First-principles data

## β-Ta2H
r²SCAN results
states at Fermi level with spin-orbit coupling: 0.49 per eV per atom
cohesive energy with spin-orbit coupling: 5.98 eV/atom

## Sc4Hf2Al3N3 (C2/c, no. 15)
r²SCAN results
states at Fermi level with spin-orbit coupling: 0.35 per eV per atom
cohesive energy with spin-orbit coupling: 5.67 eV/atom

## TaNb2Rh5 (Pbam, no. 55)
r²SCAN results
states at Fermi level with spin-orbit coupling: 0.81 per eV per atom
cohesive energy with spin-orbit coupling: 6.32 eV/atom

## CoCr4Te8 (P-3m1, no. 164)
r²SCAN results
states at Fermi level with spin-orbit coupling: 0.31 per eV per atom

## K2HfZr2S6 (C2/m, no. 12)
r²SCAN results
states at Fermi level with spin-orbit coupling: 0.37 per eV per atom
cohesive energy with spin-orbit coupling: 5.14 eV/atom

## BaCu5AuP2 (P4/mmm, no. 123)
r²SCAN results
states at Fermi level with spin-orbit coupling: 0.23 per eV per atom

## BaPt2Si2 (C2/m, no. 12)
r²SCAN results
states at Fermi level with spin-orbit coupling: 0.28 per eV per atom

## Ba2Pd6InSb (R-3m, no. 166)
r²SCAN results
states at Fermi level with spin-orbit coupling: 0.22 per eV per atom